Computed values

Task: estimate the DFT-r2SCAN result for G-phase Sc6Ni16Ge7 (remark: the magnetic order is undecided).
Answer: magnetic moment 0.0 μB/atom

Task: estimate the DFT-r2SCAN result for Mg2As2O7 in P2_1/c.
Answer: energy above competing phases 26 meV/atom

Task: estimate the DFT-r2SCAN result for double perovskite Ba2ScNbO6.
Answer: formation energy -3.4 eV/atom

Q: What does DFT-r2SCAN give for WTcCo2B2 in Pmc21?
A: The magnetic moment is 0.0 μB/atom.

Task: estimate the DFT-r2SCAN result for NiVO3 in P-1.
Answer: largest atomic moment 1.55 μB, magnetisation 0.00 T and lead of parallel spins over the best other order -53 meV per magnetic atom

Task: estimate the DFT-r2SCAN result for ordered Sc2Te0.5S2.5 in C2/m.
Answer: calculated least direct gap 1.23 eV

Task: estimate the DFT-r2SCAN result for Ti2WSi6 in P6_222.
Answer: density 6.05 g/cm³, energy above competing phases -3 meV/atom, cohesive energy 5.51 eV/atom and states at Fermi level 0.24 per eV per atom

Task: estimate the DFT-r2SCAN result for MgZn2In3Al4SnSbN12 in P1.
Answer: formation energy -0.6 eV/atom

Task: estimate the r2SCAN+rVV10 result for the (0001) surface of Rb2Hf3Te7 in P63/m.
Answer: surface energy 0.3 J/m2

Q: What does r2SCAN+U give for Li4Bi2WO10 in Pc (remark: the crystal is unstable)?
A: The energy to give off O2 is -2.01 eV per molecule.

Q: What does r2SCAN+rVV10 give for the (0001) surface plane of ReN2H in P3m1?
A: The surface energy is 0.7 J/m2.

Q: What does DFT-r2SCAN give for K3BaSc4AsSe7 in Cm?
A: The volume is 26 Å³/atom.

Q: What does DFT-r2SCAN give for the (101) surface plane of Cs2TiW2TeO12 in C2/m?
A: The surface energy is 0.7 J/m2.

Task: estimate the r2SCAN+U result for MnV3O7 in Pnma.
Answer: density 3.93 g/cm³ and energy above competing phases 14 meV/atom

Task: estimate the r2SCAN+rVV10 result for Ba3SrAg8Si4S16 in P-42m.
Answer: magnetic moment 0.0 μB/atom

Q: What does DFT-r2SCAN give for Sr3Sn2O7 in Cmc2_1?
A: The formation energy is -2.6 eV/atom.

Q: What does HSE06+D3 give for CaHg2Cd2O4(OH)Cl in C2/m?
A: The calculated band gap is 3.3 eV.

Task: estimate the DFT-r2SCAN result for interstitial He in Hf2Ti2N3 in C2/m (remark: in a cell of 14 atoms).
Answer: binding energy of one added He atom -3.19 eV and volume that one added He atom takes up 5.4 Å³

Q: What does vdW-DF3-opt2 give for CuSbTe in C2/m?
A: The density is 6.27 g/cm³, the energy above competing phases is 123 meV/atom and the states at Fermi level is 0.17 per eV per atom.

Q: What does DFT-HSE06 give for SrLaMgTaO6 in P2_1?
A: The calculated least direct gap is 5.98 eV, the density is 6.91 g/cm³ and the energy above competing phases is -12 meV/atom.

Q: What does DFT-r2SCAN give for CsCa3SiAs in P4/nmm?
A: The elongation of the equilibrium shape is 1, the flatness of the equilibrium shape is 3.78, the share of the equilibrium shape on its main form of face is 57 %, the mean surface energy of the equilibrium shape is 0.29 J/m², the formation energy of a 5 nm particle is -0.692 eV per atom and the sphericity of the equilibrium shape is 0.70.

Task: estimate the DFT-r2SCAN result for Ta2CS in P6_3/mmc.
Answer: shear modulus 94 GPa and Young's modulus 244 GPa

Q: What does DFT-r2SCAN give for the (121) surface plane of La5Sc3O12 in P-1?
A: The surface energy is 1.1 J/m2.

Q: What does DFT-r2SCAN give for Ti15Ga5Sn4 in Ima2 (remark: the magnetic order is undecided)?
A: The magnetic moment is 0.0 μB/atom.